Simulation summary

am-InGaZnO4, Ga atom (bonded to 5 O; 2.60 Å from the defect) at an O vacancy holding two H (charge +2; as one H on metal and a hydroxyl; the missing O was bonded to 3 In and 1 Zn; nearest metals Zn at 1.7 Å, In at 2.2 Å, In at 2.3 Å, In at 2.5 Å and Zn at 3.0 Å)
functional: r2SCAN meta-GGA
remark: not checked against measurements; a learned potential made the glass; without the cell's charged background, about 0.2 eV higher per unit of positive charge; with the core hole its sign may differ
initial-state Ga 1s core-level shift (CLS) from the mean Ga binding energy in the defect-free film: -0.31 eV
ΔEB(Ga 1s, initial state) with respect to the same site in the defect-free cell: 0.23 eV